Simulation summary

At the DFT-HSE06 level, C-site Na in 3C-SiC (F-43m) (charge +2, 1 unpaired electron, Na relaxed off the site) (remark: its small supercell probably lowers the symmetry; from a small supercell, whose images affect the defect strongly) shows a Na–Si distance for the 2 nearest Si atoms among the neighbors of Na and of its initial site of 2.28 angstrom and a distance r(Na–Si) to the 3rd–4th nearest Si (counting atoms neighbouring Na or its initial position) of 2.63 angstrom.